According to ωB97X-D3(BJ), gaseous AlCl3(C2H4)⁻ (doublet, anion of: trichloro(ethylene)aluminium) has a max. bond angle Cl-Al-Cl of 109 °. At the ωB97X-D3(BJ) level, gaseous AlCl3(CO)⁺ (doublet, cation of: carbonyltrichloroaluminium) shows a max. bond angle Cl-Al-Cl of 132 °.